Calculated properties

## zinc indium tin arsenide ZnIn2SnAs4 in I-42m, #121, P at the As position (PAs), 1 of 16 replaced
GGA-PBEsol results
substitutional energy: -0.02 eV

## NbMn8Ru3 intermetallic in P3m1, #156
HSEsol results
average DOS within approximately ±0.4 eV of the Fermi level: 0.728 states/eV per atom

## cadmium tin antimonide CdSnSb2 in I-42d, #122, (110) surface, 13.8 Å thick film
GGA-PBEsol results
conduction band minimum below the vacuum level: 4.39 eV

## niobium cobalt phosphide Nb2Co12P7 in P-6, #174, neutral antisite Co on the P sublattice (CoP) (next to 9 Co), 42 atoms per supercell
PBEsol+DMFT results
maximum long-time d-shell magnetic moment in the paramagnetic phase: 1.412 μB
largest instantaneous d-shell moment m_inst: 1.824 μB

## TiHfCN in P4mm, #99, P at the C position (PC) (site 1 of 3), 1 of 12 replaced
SevenNet-l3i5 (machine-learned potential) results
substitutional energy: 1.40 eV

## MgGeO3 ilmenite, Pt at the Mg position (PtMg), 1 of 8 replaced
GGA-PBEsol results
energy at which optical absorption first reaches 10 per micrometre: 3.788 eV
reflectivity at 589 nm: 13.04 %
refractive index at 589 nm: 2.130
extinction coefficient at 589 nm: 0.030
refractive index at 193 nm: 2.157
extinction coefficient at 193 nm: 0.554

## Ag9Ga2Sn16 intermetallic in Cm, #8, closely spaced impurity pair
optPBE-vdW results
average DOS within approximately ±0.4 eV of the Fermi level: 0.404 states/eV per atom

## Zr3AlC2 MAX phase, Zn at the Al position (ZnAl), 1 of 6 replaced
SevenNet-0 (machine-learned potential) results
substitutional energy: 0.45 eV

## Cd4HgS4Se(010) surface in Imm2, #44, 8.3 Å thick film
r²SCAN results
surface energy σ: 0.38 J/m²

## Pd3Au8 intermetallic in C2/m, #12, (001) surface, 9.9 Å thick film
r²SCAN+D3(BJ) results
remark: doubtful: it includes the strain energy of another functional's geometry
surface energy σ: 1.90 J/m²

## In3Al5P6As2 in Pm, Hg substituting for In (site 2 of 3), 1 in 6
HSE results
remark: doubtful: it includes the strain energy of another functional's geometry
substitutional energy: 1.94 eV

## delafossite PdCoO2, Mo at the Co position (MoCo), 1 of 7 replaced
optPBE-vdW results
average DOS within approximately ±0.4 eV of the Fermi level: 0.423 states/eV per atom
spin polarization near the Fermi level: 17.55 %
total magnetic moment per cell: 2.418 μB
maximum local spin moment: 1.448 μB

## TiFePt2, (100) film, about 8 Å thick ({110} on the underlying tetragonal axes), with Ni for the outermost Fe
r²SCAN results
remark: doubtful
vacuum work function: 4.58 eV

## PtPd in P-6m2, (11-20) surface, 12.2 Å film
HSE results
remark: doubtful
average DOS within approximately ±0.2 eV of the Fermi level: 1.092 states/eV per atom

## α-VIr
PBEsol+DMFT results
maximum long-time d-shell magnetic moment in the paramagnetic phase: 0.286 μB
largest instantaneous d-shell moment m_inst: 1.839 μB
quasiparticle mass renormalization: 1.337

## Ba2Ca2SbBiS in I4mm, #107
r²SCAN results
remark: doubtful
harmonic mean of the directional hole effective masses: 0.268 m₀

## Sr2ZnO2I2, 2D sheet
HSEsol results
conduction band minimum below the vacuum level: 3.10 eV

## osmium ruthenium arsenide Os7Ru2As6 in R3, #146
r²SCAN results
mass per unit volume: 14.22 g/cc
average distance from each atom to its closest neighbor: 2.437 Å
length of lattice vector a: 6.927 Å
unit cell dimension c: 16.73 Å
average nearest-neighbor distance around Ru (CN = 4): 2.405 Å
average nearest-neighbor distance around Os (CN = 4): 2.501 Å

## Rb3KNa2Bi2 in P3m1, Sn substituting for Bi (site 1 of 2), 1 in 8
r²SCAN+rVV10 results
remark: doubtful: the moment doesn't fit the electron count, so bands are partly filled on this k-mesh
total magnetic moment per cell: 1.125 μB
maximum local spin moment: 0.416 μB

## barium lutetium indium oxide Ba2LuInO5 in Cm, #8
HSE results
average nearest-neighbor distance around Lu (CN = 5): 2.180 Å
average nearest-neighbor distance around In (CN = 5): 2.153 Å

## scandium rhodium phosphide Sc3Rh7P4 in C2/m, #12, neutral missing Rh atom (VRh) (site 2 of 4), 28-atom simulation cell, with respect to the elemental phases
GGA-PBEsol results
formation enthalpy: 1.94 eV

## In7PAsSb5 in P1, #1, Se at the Sb position (SeSb) (site 4 of 5), 1 of 10 replaced
AM05 results
remark: doubtful: it includes the strain energy of another functional's geometry
substitutional energy: -0.37 eV

## Bi3SbS2Te4 in Pm, #6, 2D sheet, number of layers: 2
HSE06+D3 results
average distance from each atom to its closest neighbor: 2.886 Å
height difference Δz between the highest and lowest atoms: 17.86 Å
average layer spacing d_avg: 10.27 Å

## InAl8 intermetallic in I4/mmm, #139, (100) surface, 13.2 Å thick film
HSE results
average DOS within approximately ±0.2 eV of the Fermi level: 0.342 states/eV per atom